compound	space group	case	functional	remark	E$_{vac}$ − E$_{CBM}$ [eV]	measured
melilite-type Ba$_2$CuGe$_2$O$_7$	-	(100) slab, 4.2 Å slab	HSE06 hybrid DFT	-	2.58	-
orthorhombic zinc oxide ZnO	No. 62	(001) slab, 7.8 Å slab	r2SCAN meta-GGA	-	3.67	ZnO (P63mc): electron affinity 4.4 eV (approximate value)
rhombohedral Cd$_4$ZnSeTe$_4$	No. 160	(11$\bar{2}$0) slab, 4.5 Å slab	DFT (PBEsol)	-	3.46	-
FeC6Sn2N6	P-3	sheet, 2 layers	TM	doubtful: the result may have an error that comes from the set-up or the analysis	2.25	-
rhombohedral silver lead manganese chloride Ag$_2$PbMnCl$_6$	No. 148	(11$\bar{2}$0) slab, 13.3 Å slab	DFT (PBEsol)	-	4.10	-
Mg2Cd3S3Se2	Imm2	(100) surface, 8.3 Å film	DFT (PBEsol)	-	4.07	-
monoclinic cadmium manganese bromide CdMn$_2$Br$_6$	No. 12	2D form, number of layers: 2	r²SCAN+rVV10	-	3.82	-
CoCl3	C2/m	sheet, 1 layer	r²SCAN+rVV10	-	5.35	-
monoclinic SnGeBi$_4$Te$_8$	No. 10	2D form, 1L	r²SCAN+rVV10	-	4.21	-
trigonal Y$_3$ScC$_2$Se$_2$	No. 156	(11$\bar{2}$0) slab, 5.5 Å slab	HISS	-	2.90	-
Pb4CdTe5	C2/m	(100) surface, 7.7 Å film	r2SCAN meta-GGA	-	4.03	-
ilmenite-type ZnGeO3	R-3	(10-11) surface, 8.2 Å film	r²SCAN+D3(BJ)	-	5.00	-
monoclinic indium niobium oxide InNbO$_4$	No. 12	(110) slab, 11.1 Å slab	r2SCAN meta-GGA	-	3.39	-
monoclinic Na$_5$H$_4$F	No. 12	(110) slab, 9.5 Å slab	DFT (PBEsol)	-	1.26	-
trigonal CsScGeBr$_6$	No. 149	(11$\bar{2}$0) slab, 14.0 Å slab	HSE06 hybrid DFT	-	3.07	-
monoclinic TlNbOBr$_4$	No. 5	2D form, number of layers: 2	r2SCAN meta-GGA	-	5.46	-
Mo$_3$S$_5$Te	-	Se$_{\mathrm{S}}$ defect (site 3 of 5) in a sheet, substitution level 1/15	DFT-LDA	doubtful	3.94	-
orthorhombic ordered Ga$_{0.5}$Al$_{0.5}$Sb	No. 31	(100) slab, 13.0 Å slab	DFT (PBEsol)	-	3.98	-
rhombohedral bismuth selenide Bi$_2$Se$_3$	No. 167	(0001) slab, 6.5 Å slab	DFT-LDA	-	4.25	-
monoclinic Ga$_2$AlB$_2$As$_5$	No. 8	(010) slab, 7.4 Å slab	HISS	-	4.05	-
ScAgP2Se6	P-31c	sheet, 2 layers	r²SCAN+D3(BJ)-ATM	-	4.04	-
trigonal zinc bismuth oxide ZnBi$_2$O$_6$	No. 162	(11$\bar{2}$0) slab, 10.9 Å slab	DFT (PBEsol)	-	7.15	-
trigonal Pb$_2$CdSTe$_2$	No. 164	(11$\bar{2}$0) slab, 4.3 Å slab	DFT-LDA	-	4.18	-
tetragonal In$_4$AlPAs$_4$	No. 119	(100) slab, 6.3 Å slab	HISS	-	4.48	-